DFT results

According to r²SCAN, Hf3O (space group R32) has a distance between the nearest hafnium and oxygen atoms of 2.24 angstrom. At the r²SCAN level, Ti4PS5 (space group C2/m) shows a distance between the nearest titanium and sulfur atoms of 2.39 angstrom and a distance between the nearest titanium and phosphorus atoms of 2.44 angstrom. According to r2SCAN+rVV10, AcIClF (space group R3m) has a distance between the nearest actinium and fluorine atoms of 2.53 angstrom, a distance between the nearest actinium and chlorine atoms of 3.05 angstrom and a distance between the nearest actinium and iodine atoms of 3.43 angstrom. At the r2SCAN+U+rVV10 level, AgFe2Br6Cl2 (space group P-1) shows a distance between the nearest iron and chlorine atoms of 2.14 angstrom, a distance between the nearest iron and bromine atoms of 2.33 angstrom and a distance between the nearest silver and bromine atoms of 2.62 angstrom. At the r2SCAN+rVV10 level, Tl3La2US6 (space group C2/m) shows a distance between the nearest uranium and sulfur atoms of 2.81 angstrom, a distance between the nearest lanthanum and sulfur atoms of 2.89 angstrom and a distance between the nearest thallium and sulfur atoms of 3.23 angstrom. At the r²SCAN level, La2ZnGa10 (space group I4/mmm) shows a smallest gallium–gallium separation d_min of 2.45 angstrom, a distance between the nearest zinc and gallium atoms of 2.61 angstrom and a distance between the nearest lanthanum and gallium atoms of 3.30 angstrom. At the r²SCAN level, La4Pt2O (space group I4/mmm) shows a distance between the nearest lanthanum and oxygen atoms of 2.47 angstrom and a distance between the nearest lanthanum and platinum atoms of 2.73 angstrom. According to r²SCAN, AgGa3Al6 (space group Cmc21) has a distance between the nearest silver and aluminum atoms of 2.62 angstrom, a distance between the nearest gallium and aluminum atoms of 2.64 angstrom and a smallest aluminum–aluminum separation d_min of 2.72 angstrom. According to r2SCAN+U+rVV10, MnF2·2H2O (space group C2/m) has a distance between the nearest oxygen and hydrogen atoms of 0.98 angstrom, a distance between the nearest hydrogen and fluorine atoms of 1.70 angstrom and a distance between the nearest manganese and fluorine atoms of 2.12 angstrom. At the r2SCAN+rVV10 level, KBeInI4 (space group P21/m) shows a distance between the nearest beryllium and iodine atoms of 2.40 angstrom, a distance between the nearest potassium and iodine atoms of 3.42 angstrom and a distance between the nearest indium and iodine atoms of 3.47 angstrom. According to r2SCAN+rVV10, CeYSe3 (space group Cmcm) has a distance between the nearest yttrium and selenium atoms of 2.77 angstrom and a distance between the nearest cerium and selenium atoms of 2.93 angstrom. At the r²SCAN level, IrSb2 (space group Pnnm) shows a distance between the nearest iridium and antimony atoms of 2.64 angstrom.